First-principles data

a mean-field microkinetic model on RPBE//rev-vdW-DF2 (worse than guessing on published processes) run on thermal ALD of Al3Ti on Al-terminated Al3Ti(110) from TiCpCl3, then Al(CH3)3, then H2, doses: 10 Pa for 2 s then 100 Pa for 10 s then 100 Pa for 10 s, with 5 s purges (remark: this model missed its lab check; the model has no sink for the precursor's carbon, so any that stays limits growth; no growth of Al3Ti; that may be false, as this functional puts deposition too far uphill) finished: net Al GPC at 100 °C = 0.00 atoms/nm², net Ti GPC at 100 °C = 0.00 atoms/nm²
a mean-field microkinetic model on r²SCAN+rVV10//rev-vdW-DF2 (worse than guessing on published processes) run on thermal ALD of RhAl on Al/Rh-terminated RhAl(110) from Rh(C2H4)2Cp, then AlH(CH3)2, doses: 10 Pa for 2 s then 100 Pa for 10 s, with 5 s purges (remark: this model missed its lab check; the model has no sink for the precursor's carbon, so any that stays limits growth; the cycles deposit an excess of the co-reactant's metal, with solid C favoured; the co-reactant alone keeps depositing its own metal) finished: net Al GPC at 300 °C = 3.3 atoms/nm², net Rh GPC at 300 °C = 0.00 atoms/nm², net Al GPC at 400 °C = 320 atoms/nm², net Rh GPC at 400 °C = 0.0066 atoms/nm²
a mean-field microkinetic model on r²SCAN+rVV10//rev-vdW-DF2 (worse than guessing on published processes) run on thermal ALD of IrAl on Al/Ir-terminated IrAl(110) from Ir(EtCp)(cod), then Al(N(CH3)2)3, then H2, doses: 10 Pa for 2 s then 100 Pa for 10 s then 100 Pa for 10 s, with 5 s purges, cod: 1,5-cyclooctadiene (remark: this model missed its lab check; the model has no sink for the precursor's carbon, so any that stays limits growth; no growth of IrAl, with solid AlN favoured; that may be false, as this functional puts deposition too far uphill) finished: net Al GPC at 100 °C = 0.00 atoms/nm², net Ir GPC at 100 °C = 0.00 atoms/nm²
a mean-field microkinetic model on optB88-vdW//rev-vdW-DF2 (worse than guessing on published processes) run on thermal ALD of CuAl2 on Al-terminated θ-CuAl2(001) from Cu(dmap)2, then AlCl3, then H2, doses: 10 Pa for 2 s then 100 Pa for 10 s then 100 Pa for 10 s, with 5 s purges, dmap: 1-dimethylamino-2-propoxide (remark: this model missed its lab check; the precursor already loosens a ligand as it lands; the model has no sink for the precursor's carbon, so any that stays limits growth; saturation is unsure, as dense layers rebuild the surface; no growth of CuAl2, with solid C favoured; that may be false, as this functional puts deposition too far uphill; not yet steady) finished: net Al GPC at 200 °C = 0.00 atoms/nm², net Cu GPC at 200 °C = 0.0077 atoms/nm²
a mean-field microkinetic model on optB88-vdW//rev-vdW-DF2 (worse than guessing on published processes) run on thermal ALD of Al3Sc on Al/Sc-terminated Al3Sc(111) from ScCp3, then Al(CH3CH(CH2)CH3)3, doses: 10 Pa for 2 s then 100 Pa for 10 s, with 5 s purges (remark: this model missed its lab check; the precursor already loosens a ligand as it lands; the model has no sink for the precursor's carbon, so any that stays limits growth; the cycles deposit an excess of the co-reactant's metal, with solid Al4C3 favoured; the co-reactant alone keeps depositing its own metal) finished: net Al GPC at 200 °C = 180 atoms/nm², net Sc GPC at 200 °C = 0.00 atoms/nm²
a mean-field microkinetic model on r²SCAN+rVV10//rev-vdW-DF2 (worse than guessing on published processes) run on thermal ALD of TiAl on Al-terminated γ-TiAl(110) from Ti(C6H6)2, then Al(N(CH3)2)3, then H2, doses: 10 Pa for 2 s then 100 Pa for 10 s then 100 Pa for 10 s, with 5 s purges (remark: this model missed its lab check; the model has no sink for the precursor's carbon, so any that stays limits growth; saturation is unsure, as dense layers rebuild the surface; the slab's lower magnetic state isn't used; no growth of TiAl, with solid TiC favoured; that may be false, as this functional puts deposition too far uphill) finished: net Al GPC at 100 °C = 0.00 atoms/nm², net Ti GPC at 100 °C = 0.00 atoms/nm², net Al GPC at 200 °C = 0.00 atoms/nm², net Ti GPC at 200 °C = 0.00 atoms/nm², net Al GPC at 300 °C = 0.00 atoms/nm², net Ti GPC at 300 °C = 0.00 atoms/nm²
a mean-field microkinetic model on RPBE//rev-vdW-DF2 (worse than guessing on published processes) run on thermal ALD CoAl film grown on the Al/Co-terminated (110) surface of CoAl by dosing Co(N,N'-dimethylacetamidinate)2 before Al(C2H5)3 in each cycle, doses: 10 Pa for 2 s then 100 Pa for 10 s, with 5 s purges, Me-amd: N,N'-dimethylacetamidinate (remark: this model missed its lab check; the model has no sink for the precursor's carbon, so any that stays limits growth; no growth of CoAl, with solid C favoured; that may be false, as this functional puts deposition too far uphill; not yet steady) finished: net Al GPC at 300 °C = 0.090 atoms/nm², net Co GPC at 300 °C = 0.00 atoms/nm²
a mean-field microkinetic model on optB88-vdW//rev-vdW-DF2 (worse than guessing on published processes) run on AB-type thermal ALD process for RuAl (A = RuH2(PF3)4, B = AlH3(N(CH3)3)) on RuAl(100) with Al termination, doses: 10 Pa for 2 s then 100 Pa for 10 s, with 5 s purges (remark: this model missed its lab check; growth from the precursor alone may be false; some by-products' volatility is assumed; no growth of RuAl, with solid RuP2 favoured; that may be false, as this functional puts deposition too far uphill) finished: net Al GPC at 100 °C = 0.00 atoms/nm², net Ru GPC at 100 °C = 0.00 atoms/nm²